crystal  symmetry  theory  heat of formation [eV/atom]
Sr3Au4Ga4  Immm  DFT (r2SCAN)  -0.67
Sn2AlTbO7  P2_1/c, #14  r²SCAN+rVV10  -2.61
Ge2Te3  P-31c, #163  DFT (r2SCAN)  -0.05
BaPt(AsO4)2  C2/m  DFT (r2SCAN)  -1.57